ordered Hf0.5Zr0.5S2 [I41/a] by PBE0@PBE -> calculated energy gap 2.80 eV
AuCuGa2O4 [P-6m2], at 9 GPa by DFT (r2SCAN) -> calculated energy gap 0.74 eV